Computed values

Calculations on GaN with BLYP yield an effective isotropic shear modulus μ of 105 GPa, a Young's modulus (isotropic average) of 257 GPa, a Poisson's ratio (polycrystalline average) of 0.226, an elastic stiffness coefficient c11 of 309 GPa, an elastic stiffness coefficient c12 of 95.9 GPa and an elastic stiffness coefficient c13 of 64.5 GPa. In experiments on it, the shear modulus is 121 GPa (hexagonal, Voigt average of measured single-crystal stiffnesses), the Young's modulus is 308 GPa (single crystal), the Poisson's ratio is 0.23 (wurtzite), the C11 is 390 GPa (wurtzite, single crystal, bulk), the C12 is 143 GPa (wurtzite) and the C13 is 106 GPa (wurtzite, single crystal, bulk).

Calculations on cubic NiS2 with r2SCAN+D3 yield an effective isotropic shear modulus μ of 73.7 GPa, a Young's modulus (isotropic average) of 177 GPa, a Poisson's ratio (polycrystalline average) of 0.199, an elastic stiffness coefficient c11 of 202 GPa, an elastic stiffness coefficient c12 of 45.9 GPa and an elastic stiffness coefficient c13 of 45.9 GPa.